Calculated properties

compound & system & method & remark & result \\
\hline
bare β-Mo2N(001) & ordered monolayer of the carboxylic acid C13H26O2 (R-COOH → RCOO* + ½ H2, R = dodecyl), 5.54 molecules per square nanometre, with 1 in the computational cell & rev-vdW-DF2 & this kind of calculation missed its lab check; r2SCAN+rVV10's magnetism here may be an artefact; such tilts were far too large & chain tilt angle from the surface normal 23 ° \\
monoclinic HfO2(001) on amorphous SiO2 & Si atom (bonded to 1 H at 1.46 Å and 3 O at 1.60 to 1.66 Å; bonded to the added H; 1.4 Å into the amorphous SiO2 from the interface) at interstitial H (charge -1; 1.5 Å into the amorphous SiO2 from the interface) in a stack & HSE06 ΔSCF & atoms' shifts narrowly missed their lab check; one small model of the interface; atoms move off their sites; the frozen core made Si's shifts 12% too large in test molecules & Si 2p binding energy shift with respect to the same atom without the defect -0.98 eV \\
amorphous SiO2 with a surface concentration of 1.4 free –OH sites/nm² & etch step (*O)2SiF2 + HF(g) → (*O)SiF3 + *OH (HF breaking the Si-O back bond, with a neighbouring group of the surface as the proton's relay; once the site has reacted with 1 HF), Si center, neighbors before reaction F (1.58 Å), F (1.58 Å), O (1.59 Å) and O (1.60 Å), scission of the 1.60 Å bond, 1.45 nm² cell & HSE06-D3(BJ)//r²SCAN+rVV10 with a ωB97M-V cluster correction & not checked against measurements; one patch of a glass that a learned potential made; one site of one small amorphous model; the surface is metastable, as it has a lower form & E_ads of the reactant (negative if bound) -0.43 eV \\
amorphous Ga-Zn-O with Ga:Zn = 2:1 & O atom (bonded to 2 Ga and 1 Zn; 1.81 Å from the defect) at an O vacancy with one H 4.1 Å away (charge -1; as H on metal; the missing O was bonded to 2 Ga and 1 Zn; the metals nearest to the vacant site are Zn at 1.3 Å, Ga at 1.4 Å, Ga at 2.5 Å, Ga at 3.3 Å and Ga at 3.7 Å) & LAK on r²SCAN geometries & such values missed their lab check; a learned potential made the glass; metals trap two of the electrons; includes a lasting rearrangement of the glass & ¹⁷O quadrupolar coupling constant C_Q 4.80 MHz \\
amorphous In-Ga-O with In:Ga = 3:1 & O atom (bonded to 2 In and 1 Ga; 3.54 Å from the defect) at interstitial H (charge -1; as a hydroxyl; nearest metals Ga at 2.7 Å, Ga at 2.7 Å, In at 2.8 Å, In at 2.8 Å and Ga at 3.2 Å) & LAK on r²SCAN geometries & such values missed their lab check; a learned potential made the glass; metals trap two of the electrons, and in HSE06 such forms are almost never as stable as charge +1; includes a lasting rearrangement of the glass & ¹⁷O quadrupolar coupling constant C_Q 4.33 MHz \\
the reaction HCOOH* → COOH* + H* on Ir(111) precovered with 2.5 Me-amd per nm² & 1.61 nm² cell, Me-amd: N,N'-dimethylacetamidinate & harmonic transition-state theory on optB88-vdW//rev-vdW-DF2 & the same calculation in rev-vdW-DF2 missed its lab check on clean surfaces' barriers & log10 of the forward rate coefficient in s⁻¹ at 200 °C 4.0; log10 of the forward rate coefficient in s⁻¹ at 300 °C 5.3; log10 of the forward rate coefficient in s⁻¹ at 400 °C 6.2; lg(k_rev/s⁻¹) at 300 °C, site-normalised, unit coverages 1.9 \\
O vacancy near the SiO2/Al0.25Ga0.75N interface, polar faces of Al0.25Ga0.75N & amorphous SiO2 on Al0.25Ga0.75N(0001) (metal polarity), interface 1, 3.6 Å into the SiO2, Si coordination 2 & HSE06 hybrid DFT & one site in one model & total spin magnetic moment (q = +1) 1 Bohr magnetons; closest Si–Si distance across the vacancy at charge +1 5.12 Å; highest Hirshfeld atomic spin density, on Si, q = +1 0.66 Bohr magnetons \\
the reaction Ta(N(CH3)2)5(NH3)* → Ta(N(CH3)2)5* + NH3* on N-terminated ε-TaN(10-11) & - & harmonic transition-state theory on optB88-vdW//rev-vdW-DF2 & the same calculation in rev-vdW-DF2 missed its lab check on barriers & log10 of the forward rate coefficient in s⁻¹ at 200 °C 8.3; log10 of the forward rate coefficient in s⁻¹ at 300 °C 8.8; log10 of the forward rate coefficient in s⁻¹ at 400 °C 9.1 \\